Within r2SCAN+rVV10, the band of the bend of OH bonded to Si (the lower in wavenumber of 2 such; one mode per cell) at the reacting site after the step O-H* + SiMe2(NMe2)2 → O-SiMe2(NMe2)* + HNMe2 on (101)-oriented alpha-cristobalite SiO₂ with 4.9 Q3 Si-OH surface sites per nm² (lateral cell size 1.6 nm²) (remark: not checked against measurements; the product may have lower forms) is found to have an IR intensity per cell with the field normal to the surface of 5.6 km/mol.